First-principles data

Within r²SCAN, tetragonal LaMgNiSi2 (I-4m2) is found to have a N_5d(EF) of La in states/(eV·La atom) of 0.42, a N_4f(EF) of La in states/(eV·La atom) of 0.060, a N_3d(EF) of Ni in states/(eV·Ni atom) of 0.40 and a N_3p(EF) of Si in states/(eV·Si atom) of 0.23.
orthorhombic La2Cu3Ga (Imm2) was studied in r²SCAN, where its N_5d(EF) of La in states/(eV·La atom) equals 1.09, its N_4f(EF) of La in states/(eV·La atom) equals 0.11, its N_3d(EF) of Cu in states/(eV·Cu atom) equals 0.10, its N_4s(EF) of Ga in states/(eV·Ga atom) equals 0.030 and its N_4p(EF) of Ga in states/(eV·Ga atom) equals 0.89.
La2PtCu3Ga4 (P-4m2) was studied in r²SCAN, where its N_5d(EF) of La in states/(eV·La atom) equals 1.03, its N_4f(EF) of La in states/(eV·La atom) equals 0.085, its N_5d(EF) of Pt in states/(eV·Pt atom) equals 0.40, its N_3d(EF) of Cu in states/(eV·Cu atom) equals 0.15, its N_4s(EF) of Ga in states/(eV·Ga atom) equals 0.041 and its N_4p(EF) of Ga in states/(eV·Ga atom) equals 0.58.
Within r²SCAN, Eu2YbCoC4 (C2/m) is found to have a N_5d(EF) of Eu in states/(eV·Eu atom) of 0.33, a N_4f(EF) of Eu in states/(eV·Eu atom) of 0.66, a N_5d(EF) of Yb in states/(eV·Yb atom) of 0.27, a N_4f(EF) of Yb in states/(eV·Yb atom) of 1.27, a N_3d(EF) of Co in states/(eV·Co atom) of 0.46 and a N_2p(EF) of C in states/(eV·C atom) of 0.12.
La4SeS3 (Cmmm) was studied in r2SCAN+rVV10, where its N_5d(EF) of La in states/(eV·La atom) equals 0.77, its N_4f(EF) of La in states/(eV·La atom) equals 0.19, its N_4p(EF) of Se in states/(eV·Se atom) equals 0.065 and its N_3p(EF) of S in states/(eV·S atom) equals 0.057.
Within r²SCAN, tetragonal Cr3AsN (I4/mcm) is found to have a N_3d(EF) of Cr in states/(eV·Cr atom) of 0.77, a N_4s(EF) of As in states/(eV·As atom) of 0.010, a N_4p(EF) of As in states/(eV·As atom) of 0.14 and a N_2p(EF) of N in states/(eV·N atom) of 0.081.
tetragonal Sr2Pd4CuSn3 (P-4m2) was studied in r²SCAN, where its N_4d(EF) of Sr in states/(eV·Sr atom) equals 0.42, its N_4d(EF) of Pd in states/(eV·Pd atom) equals 0.26, its N_3d(EF) of Cu in states/(eV·Cu atom) equals 0.12, its N_5s(EF) of Sn in states/(eV·Sn atom) equals 0.046 and its N_5p(EF) of Sn in states/(eV·Sn atom) equals 0.67.
orthorhombic ZrRuZn2 (Pmmn) was studied in r²SCAN, where its N_4d(EF) of Zr in states/(eV·Zr atom) equals 0.87, its N_4d(EF) of Ru in states/(eV·Ru atom) equals 0.60 and its N_3d(EF) of Zn in states/(eV·Zn atom) equals 0.014.
MgNi2Ga (Fm-3m) was studied in r²SCAN, where its N_3d(EF) of Ni in states/(eV·Ni atom) equals 0.73, its N_4s(EF) of Ga in states/(eV·Ga atom) equals 0.059 and its N_4p(EF) of Ga in states/(eV·Ga atom) equals 0.45.
Within r²SCAN, orthorhombic AuZnIn2 (Amm2) is found to have a N_5d(EF) of Au in states/(eV·Au atom) of 0.069, a N_3d(EF) of Zn in states/(eV·Zn atom) of 0.008, a N_5s(EF) of In in states/(eV·In atom) of 0.098 and a N_5p(EF) of In in states/(eV·In atom) of 0.34.
Within r²SCAN, hexagonal Ti5MnSn3 (P6_3/mcm) is found to have a N_3d(EF) of Ti in states/(eV·Ti atom) of 1.14, a N_3d(EF) of Mn in states/(eV·Mn atom) of 0.68, a N_5s(EF) of Sn in states/(eV·Sn atom) of 0.009 and a N_5p(EF) of Sn in states/(eV·Sn atom) of 0.16.
Within r²SCAN, rhombohedral ordered BaPd3Sb0.5P0.5 (R-3m) is found to have a N_5d(EF) of Ba in states/(eV·Ba atom) of 0.34, a N_4d(EF) of Pd in states/(eV·Pd atom) of 0.37, a N_5s(EF) of Sb in states/(eV·Sb atom) of 0.028, a N_5p(EF) of Sb in states/(eV·Sb atom) of 0.95 and a N_3p(EF) of P in states/(eV·P atom) of 0.39.
Within r²SCAN, hexagonal MnNiSi (P-62m) is found to have a N_3d(EF) of Mn in states/(eV·Mn atom) of 0.30, a N_3d(EF) of Ni in states/(eV·Ni atom) of 0.22 and a N_3p(EF) of Si in states/(eV·Si atom) of 0.14.
Within r²SCAN, monoclinic Li2SbSe3 (C2/m) is found to have a N_5s(EF) of Sb in states/(eV·Sb atom) of 0.34, a N_5p(EF) of Sb in states/(eV·Sb atom) of 0.031 and a N_4p(EF) of Se in states/(eV·Se atom) of 0.42.
Within r²SCAN, rhombohedral BaLa2Ni9 (R-3m) is found to have a N_5d(EF) of Ba in states/(eV·Ba atom) of 0.27, a N_5d(EF) of La in states/(eV·La atom) of 0.29, a N_4f(EF) of La in states/(eV·La atom) of 0.031 and a N_3d(EF) of Ni in states/(eV·Ni atom) of 0.59.
orthorhombic RbCuZrTe2S (Cmcm) was studied in r2SCAN+rVV10, where its N_3d(EF) of Cu in states/(eV·Cu atom) equals 0.014, its N_4d(EF) of Zr in states/(eV·Zr atom) equals 0.079, its N_5s(EF) of Te in states/(eV·Te atom) equals 0.00, its N_5p(EF) of Te in states/(eV·Te atom) equals 0.020 and its N_3p(EF) of S in states/(eV·S atom) equals 0.012.